DFT results

1. dissociation of adsorbed SiBr3CH3 into SiBr2CH3* and Br* on Si-terminated NbSi2(10-12): RPBE//rev-vdW-DF2 (remark: not checked against measurements) ΔE of reaction with adsorbates at infinite separation -0.79 eV
2. gaseous SiMe3(OMe), name: methoxytrimethylsilane: binary-encounter-Bethe (BEB) theory on Hartree-Fock orbitals with an ωB97M-V threshold (remark: not checked against measurements) peak total electron-impact ionisation cross-section 15.9 Å², energy of the electron-impact ionisation cross-section maximum 76 eV
3. hydroxylated m-ZrO2(-111) with 4.5 bridging OH/nm², tricarbonyl(trimethylenemethane)ruthenium adsorbed on a full inhibitor layer of acetic acid (bound by AcOH + OH* → C2H3O2* + H2O; 4.5 per nm²), lateral cell area 1.33 nm², under 10 Pa of gas: transition-state theory on ωB97M-V//r2SCAN+rVV10 (remark: not checked against measurements; with estimated vibrations) common logarithm of the fraction of sites occupied by the intact molecule at equilibrium at 250 °C, disregarding reactions -6.1
4. Au(100) + 3.0 Br/nm² (adsorbed on the bare surface), periodic surface cell, 1.34 nm² in area: r2SCAN+rVV10 mean net atomic charge (Bader) before modification, surface Au that gains 1 added Br neighbours -0.05 e, average Bader charge on surface Au atoms with 1 added Br, after surface modification 0.08 e, mean Au–Au back-bond length before modification, for back bonds that stay intact, surface Au bonded to 1 of the added Br 2.891 Å, mean bond distance from surface Au carrying 1 added Br to its back-bonded Au neighbors, intact bonds, after modification 2.952 Å